{"compound": "Cu2HgSnTe4", "space_group": "I-42m", "system": "r2SCAN structure", "method": "PBEsol", "remark": "without dispersion, so weakly bound layers or chains may lie too far apart; its Fermi surface is small, so slight doping could change this greatly; it has a gap, or nearly one, in some functional, so may be no metal", "Fermi velocity averaged over the Fermi surface [×10⁵ m/s]": 4.01}
{"compound": "Ba₂Pd₅Ge₄", "space_group": "Cmce", "system": "after r2SCAN structural relaxation, unit cell with c < a < b", "method": "HSE06", "Fermi velocity averaged over the Fermi surface [×10⁵ m/s]": 5.00}
{"compound": "bcc Rb", "system": "crystal structure from r2SCAN", "method": "r2SCAN + spin-orbit coupling", "Fermi velocity averaged over the Fermi surface [×10⁵ m/s]": 7.88}
{"compound": "Zr2Ga", "space_group": "I4/mcm", "system": "r2SCAN structure", "method": "LAK", "Fermi velocity averaged over the Fermi surface [×10⁵ m/s]": 4.25}
{"compound": "PtPb2", "space_group": "I4/mcm", "system": "r2SCAN structure", "method": "r2SCAN + spin-orbit coupling", "Fermi velocity averaged over the Fermi surface [×10⁵ m/s]": 6.38}
{"compound": "MgGa₂", "space_group": "P6₃/mmc", "system": "crystal structure from r2SCAN", "method": "PBEsol", "Fermi velocity averaged over the Fermi surface [×10⁵ m/s]": 9.59}
{"compound": "Y₂AlGe₃", "space_group": "Pnma", "system": "after r2SCAN structural relaxation, unit cell with b < a < c", "method": "PBEsol", "Fermi velocity averaged over the Fermi surface [×10⁵ m/s]": 4.24}
{"compound": "Au₂Ga", "space_group": "Cmc2₁", "system": "structure optimized with r2SCAN, axes chosen so that b > c > a", "method": "r2SCAN + spin-orbit coupling", "Fermi velocity averaged over the Fermi surface [×10⁵ m/s]": 8.45}
{"compound": "YCuP2", "space_group": "P4/nmm", "system": "r2SCAN structure", "method": "HSE06", "Fermi velocity averaged over the Fermi surface [×10⁵ m/s]": 12.5}
{"compound": "antifluorite Rh₂P", "system": "crystal structure from r2SCAN", "method": "LAK", "Fermi velocity averaged over the Fermi surface [×10⁵ m/s]": 9.17}
{"compound": "SrHgPb", "space_group": "P6₃mc", "system": "crystal structure from r2SCAN", "method": "r2SCAN + spin-orbit coupling", "Fermi velocity averaged over the Fermi surface [×10⁵ m/s]": 4.76}
{"compound": "Pt₅InAs", "space_group": "P4/mmm", "system": "crystal structure from r2SCAN", "method": "HSE06", "Fermi velocity averaged over the Fermi surface [×10⁵ m/s]": 9.43}